Q: What does BEEF-vdW give for TcMnHg2F12 (space group C2/m, no. 12)?
A: The density of states within about 0.4 eV of the Fermi level is 0.531 states/eV per atom, the spin polarisation near the Fermi level is -1.70 % and the largest spin moment on one atom is 2.734 μB.

Q: What does mBEEF give for a (001) slab of Hf2MgS4 (space group C2/m, no. 12) (slab thickness = 11.0 Å) (remark: doubtful: it includes the strain energy of another functional's geometry)?
A: The surface energy is 1.57 J/m2.

Task: estimate the r2SCAN result for the (101) surface of Ba3Cu2O6 (space group I4/mmm) (7.7 Å film).
Answer: calculated band gap 0.00 eV

Task: estimate the OFR2 result for ytterbium diboride (space group P6/mmm, no. 191).
Answer: density of states within about 0.4 eV of the Fermi level 0.345 states/eV per atom

Q: What does r2SCAN give for a niobium substitutional on tantalum (10-fold site) in Ni3Ta2 (space group P4/nmm, no. 129) (1/16 substitution)?
A: The density of states within about 0.4 eV of the Fermi level is 0.471 states/eV per atom.

Q: What does HLE17 give for Co3RhTe4Br4 (space group R3m)?
A: The mean electron effective mass is 0.95 m_e.

Task: estimate the PET-OMAD-S (machine-learned potential) result for a (311) slab of Pd2P (space group Fm-3m, no. 225) (slab thickness = 8.5 Å).
Answer: surface energy 1.26 J/m2

Q: What does r2SCAN+rVV10 give for a sulfur substitutional on nitrogen (site 2 of 2) in In6N2P3As (space group P3m1, no. 156) (1/8 substitution) (remark: doubtful: the moment doesn't fit the electron count, so bands are partly filled on this k-mesh)?
A: The net spin moment of the cell is 0.778 μB and the largest spin moment on one atom is 0.054 μB.

Task: estimate the mBEEF result for a (101) slab of Cu4MgCa2 (space group I4/mcm, no. 140) (slab thickness = 15.0 Å).
Answer: work function 3.44 eV

Q: What does SevenNet-0 (machine-learned potential) give for the (001) surface of LiVSi2O6 (space group C2/c) (4.9 Å film)?
A: The surface energy is 1.22 J/m2.

Q: What does r2SCAN give for YCuS2 (space group P21/c)?
A: The lattice constant a is 6.380 Å, the lattice constant b is 6.989 Å and the lattice constant c is 6.724 Å.

Q: What does HSE06 give for a nickel substitutional on rhodium (site 1 of 2) in Al4CoRh2 (space group P4/mmm, no. 123) (1/8 substitution)?
A: The density of states within about 0.4 eV of the Fermi level is 0.271 states/eV per atom, the spin polarisation near the Fermi level is 28.16 %, the net spin moment of the cell is 3.607 μB and the largest spin moment on one atom is 1.410 μB.

Task: estimate the SG4 result for Cs7NaTe8 (space group Cm).
Answer: formation energy -0.77 eV/atom

Q: What does PBEsol give for TaCuLi2Te4 (space group P-42m, no. 111)?
A: The elastic constant C44 is 3.24 GPa, the highest zone-centre vibration of the computed cell is 371.1 cm⁻¹, the Poisson's ratio (Hill average) is 0.312, the longitudinal speed of sound in a polycrystal is 1.897 km/s, the transverse speed of sound in a polycrystal is 0.992 km/s and the elastic Debye temperature is 105.4 K.

Q: What does PBEsol give for a neutral molybdenum vacancy (next to 6 Se) in Mo3WSe7Te (space group Pm, no. 6) (cell size N_atoms = 24) (remark: doubtful)?
A: The net spin moment of the cell is 0.000 μB.

Task: estimate the PBEsol+U+D3(BJ) result for the (100) surface of Na2UO4 (space group Pbam) (14.2 Å film).
Answer: ionization energy 5.90 eV

Task: estimate the HSE06 result for the (100) surface of YScAs (space group P4/nmm) (8.1 Å film).
Answer: calculated band gap 0.00 eV

Q: What does vdW-DF-cx give for CsRbNbCl4Br2 (space group I-4m2)?
A: The bulk modulus is 19 GPa.

Q: What does PBEsol+D3(BJ) give for a boron substitutional on zinc (site 3 of 5) in Zn5CdS3Se3 (space group Cm, no. 8) (1/15 substitution) (remark: doubtful: it includes the strain energy of another functional's geometry)?
A: The substitution energy is 2.70 eV.

Task: estimate the PET-MAD-S 1.6 (machine-learned potential) result for a (100) slab of CuRhZrSi2 (space group I-4m2, no. 119) (slab thickness = 5.6 Å).
Answer: surface energy 2.16 J/m2

Q: What does HSE06 give for a (010) slab of TiZr2HfN4 (space group C2/m, no. 12) (slab thickness = 6.3 Å) (remark: doubtful: it includes the strain energy of another functional's geometry)?
A: The surface energy is 2.88 J/m2.

Q: What does HSE06 give for a neutral interstitial hydrogen atom in Cd7Se2Te5 (space group R3m, no. 160) (cell size N_atoms = 42) (remark: doubtful)?
A: The net spin moment of the cell is 0.500 μB and the largest spin moment on one atom is 0.043 μB.

Task: estimate the PBEsol result for a neutral Au-on-Pd antisite (site 4 of 5) in Pd14AuBi (space group P4/mmm) (32-atom cell).
Answer: density of states within about 0.4 eV of the Fermi level 1.321 states/eV per atom

Task: estimate the r2SCAN result for rubidium superoxide (space group C2/c, no. 15).
Answer: density of states within about 0.2 eV of the Fermi level 1.701 states/eV per atom

Task: estimate the r2SCAN result for a (110) slab of Ir2TaZr (space group P4/mmm, no. 123) (slab thickness = 10.5 Å).
Answer: density of states within about 0.2 eV of the Fermi level 0.920 states/eV per atom

Q: What does r2SCAN give for a gold substitutional on palladium in PdRb2H4 (space group P42/mnm, no. 136) (1/8 substitution)?
A: The net spin moment of the cell is 1 μB and the largest spin moment on one atom is 0.029 μB.

Q: What does r2SCAN give for the (100) surface of Pd2Ni (space group I4/mmm) (5.4 Å film)?
A: The mean distance to the nearest neighbour is 2.460 Å, the distance between the film's outermost nuclei is 4.026 Å and the shortest distance between two atoms is 2.298 Å.

Task: estimate the r2SCAN result for a platinum substitutional on copper in CuAg5 (space group P-3m1, no. 164) (1/4 substitution).
Answer: density of states within about 0.4 eV of the Fermi level 0.257 states/eV per atom

Task: estimate the LDA result for a (100) slab of FeLiN (space group Pmn21, no. 31) (slab thickness = 7.1 Å) (remark: doubtful: it includes the strain energy of another functional's geometry).
Answer: surface energy 2.26 J/m2

Q: What does HSE06 give for a (100) slab of CdPb3S4 (space group Imm2, no. 44) (slab thickness = 8.1 Å)?
A: The calculated band gap is 2.26 eV.

Q: What does PBEsol give for a (001) slab of ZnAg8Au2 (space group C2/m, no. 12) (slab thickness = 12.3 Å)?
A: The density of states within about 0.2 eV of the Fermi level is 0.276 states/eV per atom.

Q: What does r2SCAN give for Sn3Pd8 (space group C2/m, no. 12)?
A: The density of states within about 0.4 eV of the Fermi level is 0.394 states/eV per atom.